DFT results

We ran DFT (r2SCAN) on an ordered alloy with Sb on 1 of 4 As sites in GaAs (F-43m) (neutral Ga4As3Sb cell of symmetry P-43m, in shear on (111) along [11-2], other stresses relaxed) and found that its separation of the gallium–arsenic neighbours most extended by the load when sheared to 38.5% strain is 2.575 angstrom and its separation of the gallium–arsenic neighbours most extended by the load when sheared to 42% strain is 2.587 angstrom.